{"compound": "a-GaZnO (Ga:Zn = 5:1)", "system": "O atom (bonded to 2 Ga and 1 Zn; 3.92 Å from the defect) at an O vacancy with one H 2.2 Å away (charge -1; as H on metal; the missing O was bonded to 2 Ga and 1 Zn; the metals nearest to the vacant site are Ga at 1.4 Å, Ga at 1.6 Å, Zn at 2.4 Å, Ga at 2.7 Å and Zn at 3.1 Å)", "method": "r2SCAN meta-GGA", "remark": "such values missed their lab check; a learned potential made the glass; metals trap two of the electrons", "quadrupole coupling C_Q of ¹⁷O [MHz]": 5.89, "field-gradient asymmetry η": 0.32}
{"compound": "non-crystalline In–Ga–Zn oxide with [In]:[Ga]:[Zn] = 3:1:1", "system": "O atom (bonded to 1 In and 2 Ga at 1.84 to 2.13 Å), quenched structure 6, no defects", "method": "HSE06 on r²SCAN geometries", "remark": "such values missed their lab check; a learned potential made the glass", "quadrupole coupling C_Q of ¹⁷O [MHz]": 5.77}
{"compound": "a-InZnO (In:Zn = 5:1)", "system": "O atom (bonded to 4 In at 2.09 to 2.49 Å) (the lower in coupling of 2 such), quenched structure 3, no defects", "method": "r2SCAN meta-GGA", "remark": "such values missed their lab check; a learned potential made the glass; the sign means little, as η is near 1", "quadrupole coupling C_Q of ¹⁷O [MHz]": -1.51, "field-gradient asymmetry η": 0.98}
{"compound": "non-crystalline In–Ga–Zn oxide with [In]:[Ga]:[Zn] = 2:1:2", "system": "O atom (bonded to 2 In, 1 Ga and 1 Zn at 1.94 to 2.18 Å), quenched structure 6, no defects", "method": "r2SCAN meta-GGA", "remark": "such values missed their lab check; a learned potential made the glass", "quadrupole coupling C_Q of ¹⁷O [MHz]": -1.97, "field-gradient asymmetry η": 0.38}
{"compound": "amorphous In-Zn oxide (In:Zn = 2:1)", "system": "O atom (bonded to 4 In at 2.12 to 2.21 Å), defect-free, quenched sample 3", "method": "HSE06 on r²SCAN geometries", "remark": "such values missed their lab check; a learned potential made the glass", "quadrupole coupling C_Q of ¹⁷O [MHz]": 1.84}
{"compound": "amorphous In-Ga oxide (In:Ga = 1:5)", "system": "O atom (bonded to 3 In and 1 Ga at 1.89 to 2.33 Å), defect-free, quenched sample 5", "method": "HSE06 on r²SCAN geometries", "remark": "such values missed their lab check; a learned potential made the glass", "quadrupole coupling C_Q of ¹⁷O [MHz]": -3.75}
{"compound": "a-InZnO (In:Zn = 1:5)", "system": "O atom (bonded to 1 In and 3 Zn; 2.77 Å from the defect) at interstitial H (charge -1; as H on metal; nearest metals Zn at 1.6 Å, Zn at 1.7 Å, Zn at 2.4 Å, Zn at 2.5 Å and In at 3.1 Å)", "method": "HSE06 on r²SCAN geometries", "remark": "such values missed their lab check; a learned potential made the glass; usually not the lowest form at this charge", "quadrupole coupling C_Q of ¹⁷O [MHz]": 3.49}
{"compound": "a-InGaO (In:Ga = 1:2)", "system": "O atom (bonded to 3 Ga; 2.44 Å from the defect) at interstitial H (charge -1; as H on metal; nearest metals Ga at 1.6 Å, Ga at 2.0 Å, Ga at 2.9 Å, Ga at 3.0 Å and In at 3.1 Å)", "method": "LAK on r²SCAN geometries", "remark": "such values missed their lab check; a learned potential made the glass; usually not the lowest form at this charge; the sign means little, as η is near 1", "quadrupole coupling C_Q of ¹⁷O [MHz]": -4.72}
{"compound": "a-GaZnO (Ga:Zn = 1:2)", "system": "O atom (bonded to 2 Ga and 2 Zn at 1.87 to 2.19 Å), quenched structure 3, no defects", "method": "HSE06 on r²SCAN geometries", "remark": "such values missed their lab check; a learned potential made the glass", "quadrupole coupling C_Q of ¹⁷O [MHz]": 2.08}
{"compound": "non-crystalline In–Ga–Zn oxide with [In]:[Ga]:[Zn] = 3:2:1", "system": "O atom (bonded to 2 In and 1 Ga; 2.87 Å from the defect) at interstitial H (charge -1; as H on metal; nearest metals In at 1.9 Å, In at 1.9 Å, Zn at 2.3 Å, In at 2.7 Å and Ga at 3.3 Å)", "method": "r2SCAN meta-GGA", "remark": "such values missed their lab check; a learned potential made the glass; usually not the lowest form at this charge", "quadrupole coupling C_Q of ¹⁷O [MHz]": 4.84, "field-gradient asymmetry η": 0.66}
{"compound": "amorphous In-Ga-Zn oxide (In:Ga:Zn = 10:1:1)", "system": "O atom (bonded to 2 In and 1 Ga; 2.86 Å from the defect) at an O vacancy (charge +2; the missing O was bonded to 3 In and 1 Ga; nearest metals Ga at 2.2 Å, In at 2.3 Å, In at 2.8 Å and Ga at 3.9 Å)", "method": "HSE06 on r²SCAN geometries", "remark": "such values missed their lab check; a learned potential made the glass; includes a lasting rearrangement of the glass", "quadrupole coupling C_Q of ¹⁷O [MHz]": 3.23}
{"compound": "InGaZnO4 in the amorphous state", "system": "O atom (bonded to 4 In; 3.90 Å from the defect) at an O vacancy holding one H (charge -1; as H on metal; the missing O was bonded to 3 In and 1 Zn; nearest metals In at 2.1 Å, In at 2.1 Å, In at 2.4 Å, Zn at 2.4 Å and Zn at 3.0 Å)", "method": "LAK on r²SCAN geometries", "remark": "such values missed their lab check; a learned potential made the glass; it may ionize in a larger cell; metals trap two of the electrons, and in HSE06 such forms are almost never as stable as charge +1", "quadrupole coupling C_Q of ¹⁷O [MHz]": 2.90}
{"compound": "a-GaZnO (Ga:Zn = 2:1)", "system": "O atom (bonded to 3 Ga; 3.88 Å from the defect) at interstitial H (charge +1; as a hydroxyl; nearest metals Ga at 2.5 Å, Zn at 2.6 Å, Ga at 3.2 Å, Zn at 3.3 Å and Ga at 3.3 Å)", "method": "HSE06 on r²SCAN geometries", "remark": "such values missed their lab check; a learned potential made the glass; includes a lasting rearrangement of the glass", "quadrupole coupling C_Q of ¹⁷O [MHz]": 6.03}
{"compound": "non-crystalline In–Ga–Zn oxide with [In]:[Ga]:[Zn] = 1:4:1", "system": "O atom (bonded to 1 In and 2 Ga at 1.84 to 2.39 Å), quenched structure 3, no defects", "method": "r2SCAN meta-GGA", "remark": "such values missed their lab check; a learned potential made the glass", "quadrupole coupling C_Q of ¹⁷O [MHz]": -5.20, "field-gradient asymmetry η": 0.89}
{"compound": "Ga2O3 in the amorphous state", "system": "O atom (bonded to 3 Ga; 3.51 Å from the defect) at an O vacancy with one H 2.4 Å away (charge -1; as H on metal; the missing O was bonded to 4 Ga; the metals nearest to the vacant site are Ga at 1.2 Å, Ga at 1.5 Å, Ga at 3.2 Å, Ga at 3.4 Å and Ga at 3.4 Å)", "method": "HSE06 on r²SCAN geometries", "remark": "such values missed their lab check; a learned potential made the glass; metals trap two of the electrons", "quadrupole coupling C_Q of ¹⁷O [MHz]": 4.32}
{"compound": "a-InGaO (In:Ga = 2:1)", "system": "O atom (bonded to 1 In and 2 Ga; 3.84 Å from the defect) at an O vacancy (charge +2; the missing O was bonded to 2 In and 1 Ga; nearest metals Ga at 2.6 Å, In at 2.6 Å, In at 2.8 Å, In at 3.2 Å and In at 3.4 Å)", "method": "LAK on r²SCAN geometries", "remark": "such values missed their lab check; a learned potential made the glass; includes a lasting rearrangement of the glass", "quadrupole coupling C_Q of ¹⁷O [MHz]": -2.92}
{"compound": "a-InGaO (In:Ga = 3:1)", "system": "O atom (bonded to 3 In; 3.82 Å from the defect) at interstitial H (charge -1; as H on metal; nearest metals Ga at 1.7 Å, In at 2.0 Å, Ga at 2.6 Å, In at 3.6 Å and Ga at 3.7 Å)", "method": "r2SCAN meta-GGA", "remark": "such values missed their lab check; a learned potential made the glass; usually not the lowest form at this charge", "quadrupole coupling C_Q of ¹⁷O [MHz]": 5.09, "field-gradient asymmetry η": 0.38}
{"compound": "a-GaZnO (Ga:Zn = 1:5)", "system": "O atom (bonded to 4 Zn at 1.96 to 2.00 Å) (the higher in coupling of 2 such), quenched structure 4, no defects", "method": "HSE06 on r²SCAN geometries", "remark": "such values missed their lab check; a learned potential made the glass; the sign means little, as η is near 1", "quadrupole coupling C_Q of ¹⁷O [MHz]": -1.64}
{"compound": "non-crystalline In–Ga–Zn oxide with [In]:[Ga]:[Zn] = 2:1:3", "system": "O atom (bonded to 1 In and 2 Zn; 2.78 Å from the defect) at interstitial H (charge -1; as H on metal; nearest metals In at 1.8 Å, Zn at 2.4 Å, Zn at 2.5 Å, In at 2.8 Å and Zn at 3.0 Å)", "method": "r2SCAN meta-GGA", "remark": "such values missed their lab check; a learned potential made the glass; usually not the lowest form at this charge", "quadrupole coupling C_Q of ¹⁷O [MHz]": 5.48, "field-gradient asymmetry η": 0.42}
{"compound": "amorphous In-Zn oxide (In:Zn = 1:3)", "system": "O atom (bonded to 4 Zn; 3.71 Å from the defect) at interstitial H (charge -1; as H on metal; nearest metals Zn at 1.5 Å, Zn at 1.8 Å, Zn at 2.1 Å, Zn at 2.7 Å and Zn at 3.1 Å)", "method": "HSE06 on r²SCAN geometries", "remark": "such values missed their lab check; a learned potential made the glass; usually not the lowest form at this charge", "quadrupole coupling C_Q of ¹⁷O [MHz]": 1.73}
{"compound": "In2O3 in the amorphous state", "system": "O atom (bonded to 4 In; 3.09 Å from the defect) at an O vacancy with one H 3.8 Å away (charge -1; as H on metal; the missing O was bonded to 3 In; the metals nearest to the vacant site are In at 1.8 Å, In at 1.9 Å, In at 2.2 Å, In at 3.5 Å and In at 3.5 Å)", "method": "r2SCAN meta-GGA", "remark": "such values missed their lab check; a learned potential made the glass; it may ionize in a larger cell; metals trap two of the electrons, and in HSE06 such forms are almost never as stable as charge +1", "quadrupole coupling C_Q of ¹⁷O [MHz]": -2.13, "field-gradient asymmetry η": 0.32}
{"compound": "non-crystalline In–Ga–Zn oxide with [In]:[Ga]:[Zn] = 1:2:1", "system": "O atom (bonded to 2 Ga and 1 Zn; 3.07 Å from the defect) at interstitial H (charge -1; as a hydroxyl; nearest metals Zn at 2.5 Å, Ga at 2.5 Å, Ga at 2.6 Å, Zn at 2.9 Å and Ga at 3.1 Å)", "method": "LAK on r²SCAN geometries", "remark": "such values missed their lab check; a learned potential made the glass; it may ionize in a larger cell; metals trap two of the electrons, and in HSE06 such forms are almost never as stable as charge +1; includes a lasting rearrangement of the glass", "quadrupole coupling C_Q of ¹⁷O [MHz]": 6.19}
{"compound": "non-crystalline In–Ga–Zn oxide with [In]:[Ga]:[Zn] = 2:3:1", "system": "O atom (bonded to 1 In, 1 Ga and 1 Zn; 2.85 Å from the defect) at an O vacancy holding two H (charge +2; as one H on metal and a hydroxyl; the missing O was bonded to 2 In and 1 Ga; nearest metals Ga at 1.8 Å, In at 2.1 Å, In at 2.5 Å, Ga at 2.9 Å and Zn at 3.1 Å)", "method": "HSE06 on r²SCAN geometries", "remark": "such values missed their lab check; a learned potential made the glass", "quadrupole coupling C_Q of ¹⁷O [MHz]": 6.20}
{"compound": "amorphous In-Ga-Zn oxide (In:Ga:Zn = 3:1:2)", "system": "O atom (bonded to 3 In and 1 Zn; 2.79 Å from the defect) at an O vacancy (charge 0; the missing O was bonded to 4 In; nearest metals In at 2.0 Å, In at 2.1 Å, In at 2.2 Å, In at 2.6 Å and Ga at 3.5 Å)", "method": "LAK on r²SCAN geometries", "remark": "such values missed their lab check; a learned potential made the glass; includes a lasting rearrangement of the glass", "quadrupole coupling C_Q of ¹⁷O [MHz]": 2.98}